Calculated properties

Formula & Symmetry & System & Functional & Remark & Result & experiment \\
\hline
monoclinic IrCaB & #12 & (100) surface plane, 10.4 Å film & HSE06 hybrid DFT & - & work function 4.05 eV & - \\
B19 TiPd & Pmma & (100) surface, 11.3 Å film & PET-OMat-S (machine-learned potential) & - & surface energy σ 1.60 J/m2 & - \\
monoclinic Zn3CdS3Te & #8 & N replacing S (site 3 of 3), 1 in 12 & r2SCAN meta-GGA & - & substitution energy 2.88 eV & - \\
tetragonal FeRuLaP2 & #119 & - & DFT-LDA & - & theoretical band-gap energy 0.00 eV & - \\
orthorhombic RhIrSr6 & #38 & - & HSE06 hybrid DFT & - & mean density of states in a window of roughly ±0.4 eV centred on EF 0.498 states/eV per atom & - \\
triclinic Tl2Cd3Sb3 & #2 & - & M06-SX & - & theoretical widest gap in the density of states around EF 0.462 eV; theoretical highest occupied to lowest unoccupied eigenvalue gap 0.462 eV & - \\
orthorhombic MgBaO2 & #62 & (001) surface plane, 12.0 Å film & DFT (PBEsol) & - & ionisation energy 4.91 eV & - \\
GaIn2Mg3 & - & (010) surface slab, about 14 Å thick ({110} on the underlying tetragonal axes), with Al for the outermost Ga & HSE06 hybrid DFT & - & theoretical band-gap energy 0.00 eV & - \\
hexagonal Nb3Ta2HfN6 & #187 & neutral Hf-on-Ta antisite, 48-atom cell & DFT (PBEsol) & - & mean density of states in a window of roughly ±0.4 eV centred on EF 0.243 states/eV per atom & - \\
tetragonal InAu2Ni & #123 & Cu replacing Au, 1 in 16 & r2SCAN+rVV10 & - & mean density of states in a window of roughly ±0.4 eV centred on EF 0.444 states/eV per atom & - \\
trigonal RuPbTeO6 & #149 & (11-20) surface plane, 10.5 Å film & DFT (PBEsol) & - & surface energy σ 0.55 J/m2 & - \\
tetragonal Al3Ru4Mo & #123 & neutral Al-on-Ru antisite, 32-atom cell & r2SCAN meta-GGA & - & mean radial shift ⟨Δr⟩ of the defect's first neighbours (negative if inward) 0.061 Å; max. displacement of host atoms 0.104 Å & - \\
BaScAuS3 & Cmcm & (110) surface, 7.6 Å film & DFT (PBEsol) & - & surface energy σ 0.49 J/m2 & - \\
tetragonal Mo2WO6 & #136 & (001) surface plane, 8.1 Å film & PBEsol+DMFT & - & largest long-lived d-shell local moment in the paramagnetic state 0.396 Bohr magnetons; maximum instantaneous local moment of a d shell 1.702 Bohr magnetons; quasiparticle mass enhancement factor m*/mb 1.522 & - \\
tetragonal SnPt6Ti & #123 & neutral Ti-on-Sn antisite, 32-atom cell, from the pure elements & DFT (PBEsol) & - & E_f -1.70 eV & - \\
half-Heusler RuVSb & #216 & (110) surface plane, 12.7 Å film & DFT (PBEsol) & - & surface energy σ 1.90 J/m2 & - \\
monoclinic MgBa2B2S6 & #12 & neutral Ba interstitial, 33-atom cell & HSE06 hybrid DFT & - & max. displacement of host atoms 1.857 Å & - \\
cubic USb & #225 & (001) surface plane, 9.1 Å film & DFT-LDA & - & theoretical band-gap energy 0.00 eV & bulk USb (NaCl type, Fm-3m): band gap 0 eV (metallic, no gap) \\
monoclinic BiScS2 & #15 & - & PET-OMAD-S (machine-learned potential) & - & formation energy -1.29 eV atom⁻¹ & - \\
CaBe2N2 & I4/mcm & (100) surface, 11.1 Å film & r2SCAN meta-GGA & - & ionisation energy 5.35 eV & - \\
hexagonal AlPtHf & #189 & Pd replacing Pt (next to 3 Al and 6 Hf), 1 in 9 & DFT-LDA & doubtful: it includes the strain energy of another functional's geometry & substitution energy 0.87 eV & - \\
Ni8CuAu & C2/m & - & DFT-LDA & doubtful: it includes the strain energy of another functional's geometry & ΔE_mix vs. Immm Ni4Cu and Immm Ni4Au 4.822 meV/atom & - \\
tetragonal Cu8Ir & #139 & - & PET-OMAD-S (machine-learned potential) & - & formation energy 0.04 eV atom⁻¹ & - \\
trigonal Ga4Zn7Ag & #164 & Mg replacing Ag, 1 in 4 & BEEF-vdW & - & mean density of states in a window of roughly ±0.4 eV centred on EF 0.275 states/eV per atom & - \\
orthorhombic NiIrY2 & #38 & - & r2SCAN meta-GGA & - & lattice parameter a 4.046 Å; b 3.929 Å; cell parameter along the c axis 10.49 Å; ρ_calc 8.540 g/cm3; mean nearest-neighbour (NN) spacing 2.721 Å; smallest interatomic separation 2.525 Å & - \\
orthorhombic Ru3Cr & #59 & (001) surface plane, 13.8 Å film & r2SCAN+rVV10 & - & mean density of states in a window of roughly ±0.2 eV centred on EF 0.901 states/eV per atom & - \\
A15 Nb3Si & Pm-3n & Au substituting for Si, 1 in 8 & DFT (PBEsol) & - & substitution energy 1.14 eV & - \\
MgWO4 & C2/c & sheet, 2 layers & rev-vdW-DF2 & - & ionisation energy 8.58 eV & - \\
monoclinic AsTe2 & #12 & Cl replacing Te (3-fold site), 1 in 24 & r2SCAN meta-GGA & - & mean dopant-site bond length (CN = 3) 2.967 Å; per-atom volume change ΔV/V0 0.922 % & - \\
NiTiGe half-Heusler & - & (110) surface plane, 7.9 Å film & r2SCAN meta-GGA & - & ionisation energy 4.22 eV & - \\
Heusler AlRu2Nb & - & vanadium replacing Al, 1 in 8 & DFT (PBEsol) & - & mean density of states in a window of roughly ±0.4 eV centred on EF 0.289 states/eV per atom; spin polarisation in the vicinity of the Fermi level 16.43 %; total magnetic moment per cell 0.912 Bohr magnetons; maximum site-projected spin moment 0.658 Bohr magnetons & - \\
tetragonal CuAg2NTe4 & #113 & - & PET-MAD-S 1.6 (machine-learned potential) & - & mean atomic volume 25.6 Å³ per atom & - \\